First-principles data

cubic AlSc (Pm3̄m), substitutional Cd impurity at the Al site by optB86b-vdW on r2SCAN geometries (remark: not checked against measurements) -> solution energy (against bulk Cd and bulk Al) 0.34 eV
amorphous indium gallium oxide with an atomic In:Ga ratio of 3:1, O atom (bonded to 2 In and 1 Ga; 3.36 Å from the defect) at interstitial H (charge -1; as a hydroxyl; nearest metals Ga at 2.3 Å, In at 2.6 Å, In at 2.8 Å, Ga at 3.0 Å and In at 3.3 Å) by r2SCAN (remark: not checked against measurements; a learned potential made the glass; the structure isn't a minimum in HSE06; it may ionize in a larger cell; metals trap two of the electrons, and in HSE06 such forms are almost never as stable as charge +1; includes a lasting rearrangement of the glass; without the cell's charged background, about 0.2 eV higher per unit of positive charge; with the core hole its sign may differ) -> initial-state O 1s binding-energy shift (relative to its element's mean in the defect-free film) -0.02 eV, initial-state O 1s binding-energy shift (relative to the same atom without the defect) 0.11 eV
clean Si(111)(2×2), adatom–rest-atom model, O atom (in CO; bonded to C) of reacted CO (inserted into a surface Si-Si bond), 0.65 nm⁻² coverage by r2SCAN ΔSCF on r2SCAN+rVV10 geometries (remark: not checked against measurements; the real surface's full reconstruction is left out; other products may be lower; less sure, as electrons probably drifted into a level that the hole pulls down) -> core-level O 1s binding-energy shift (relative to O bonded to C in gaseous CO) -6.79 eV, final-state (screening) part of the O 1s shift (relative to O bonded to C in gaseous CO) -4.94 eV
zinc-blende GaP (F-43m), interstitial Pt by r2SCAN with HSE06 band edges (remark: a lower state may be missing; spin-orbit coupling matters here, and is left out; less sure for a partly filled d or f shell) -> transition level above valence band (+1/0) 0.45 eV, transition level below conduction band (+1/0) 1.81 eV
a-SiO₂ surface with an areal OH density of 4.1 × 10¹⁴ cm⁻², reaction O-H* + SiH3Cl → O-SiH3* + HCl (first ligand exchange), 1.45 nm² supercell by transition-state theory on rev-vdW-DF2//r2SCAN+rVV10 (remark: r2SCAN+rVV10 missed its lab check on barriers; one patch of a glass that a learned potential made) -> log10 of the rate constant of crossing the barrier in s⁻¹ (from the adsorbed state, 300 °C) 2.3, log10 of the rate constant of crossing the barrier in s⁻¹ (from the adsorbed state, 400 °C) 3.6
hexagonal lanthanum oxide (P3̄m1), substitutional Ge impurity at the La site, spin magnetic moments of 1 and 0 μB in charge states 0 and -1, respectively, metastable in charge state -1 by HSE06 (remark: one charge is never the lowest (negative U); such energies were too low in their lab check) -> vertical emission energy if radiative (electron capture at charge 0) 0.62 eV, vertical photoionization energy (electron release from charge -1) 4.10 eV
Si vacancy near the 4H-SiC/nitrided SiO₂ interface, polar faces, 0.6 Å into the 4H-SiC from interface 1, the Si face, (0001), of 4H-SiC against nitrided SiO2, at a site bonded to 3 C + 1 N by HSE06 (remark: one site in one model; the defect moves or rebonds away from this site; this method missed its lab check; includes rebonding) -> vertical level above valence band of 4H-SiC (charge +2 to +1) 1.96 eV, relaxation energy after the vertical transition (charge +2 to +1) 0.61 eV, vertical level above valence band of 4H-SiC (charge +1 to +2) 0.46 eV, relaxation energy after the vertical transition (charge +1 to +2) 0.89 eV, mass-weighted displacement ΔQ between the charge states (+2/+1) 12.5 amu^½ Å
bare w-ZnO(101̄0), ordered monolayer of the carboxylic acid C12H22O2 (R-COOH → RCOO* + H*, R = undec-10-enyl, H* on a surface anion), surface density 4.47 molecules per nm², 3 in each cell by rev-vdW-DF2 (remark: this kind of calculation missed its lab check; such tilts were far too large) -> mean tilt of the tails from the surface normal 35.3 degrees